compound  symmetry  system  theory  remark  lowest zone-center optical phonon frequency (negative if imaginary) [cm-1]
AgAuNiBi  P3m1  -  PET-OMat-S (machine-learned potential)  -  39.39
Sr₂NiCuP₂  P-6m2, hexagonal  -  PET-OMat-S (machine-learned potential)  -  92.33
C6H4S4  P21/c  -  PET-MAD-S 1.6+D3(BJ) (machine-learned potential)  -  -25.18
FeCo₂B₄  Immm, orthorhombic  -  DFT-PBEsol  -  120.1
YPd5Te  P4/mmm  -  MACE-MPA-0 (machine-learned potential)  -  80.21
Ba₂EuSb₂  P-3m1, trigonal  -  DFT-PBEsol  -  58.22
Hg₃CdSe₂Te₂  R3m, rhombohedral  -  PET-OMat-S (machine-learned potential)  -  18.48
Ti3NbMo4  P4/mmm  -  PET-OMat-S (machine-learned potential)  -  105.7
HfIrCu  Cmcm, orthorhombic  -  DFT-HSE06  -  82.86
Pt₂Al₃  P-3m1, trigonal  uniaxial [0001] strain of +2.4%, laterally clamped  PET-OMat-S (machine-learned potential)  -  98.96
CrRu₅  P-62m, hexagonal  -  PET-OMat-S (machine-learned potential)  -  178.7
Co₃PdNi₄  Cm, monoclinic  -  PET-OMat-S (machine-learned potential)  -  91.11
SrLi₂Pd  Cmcm, orthorhombic  -  DFT-HSE06  -  44.92
SnO₂  P-3m1, trigonal  -  r²SCAN+D3(BJ)  -  422.0
tetragonal CHN  I4mm, tetragonal  at a pressure of 1.5 GPa  PET-OMAD-S+D3(BJ) (machine-learned potential)  -  249.5
Ag2NiAl3  P3m1  -  EAM (force field)  doubtful: it relaxed to a cell whose proportions differ from the given one's by over 8%  36.12